First-principles data

Q: What does HSE06 hybrid DFT give for the cesium potassium arsenide CsK2As (space group No. 225)?
A: The calculated energy gap is 1.73 eV.

Q: What does HSE06 hybrid DFT give for Sn4Te3Se (space group No. 65)?
A: The calculated energy gap is 0.00 eV.